Calculations on the gas-phase reaction Ir(Me-amd)(CO)2 → Ir(Me-amd)(CO) + CO (Me-amd: N,N'-dimethylacetamidinato) with PBE0-D3(BJ) yield an initial-state Ir-C bond length for the ligand that is lost of 1.841 angstrom, a total bond order to the leaving ligand (Wiberg-Mayer analysis) of 1.14, a relaxed bond force constant k_relaxed for the bond that dissociates of 433 N/m, a QTAIM charge of the leaving ligand in the reactant of -0.18 e and an electronic bond dissociation energy without fragment relaxation of 326 kJ/mol.